Crystal & Functional & Remark & Electron barrier [eV] & Hole barrier [eV] \\
\hline
diplatinum silicide contact to silicon(110), with interfacial Mg & r2SCAN with HSE06 band edges & this method failed its lab check & 0.76 & 0.36 \\
trigonal Co₂AlSi₂(112̄0)/orthorhombic indium oxyfluoride (011) & r2SCAN+rVV10 with HSE06 band edges & this method failed a lab check: a barrier's change between two metals on one substrate & -0.24 & 3.38 \\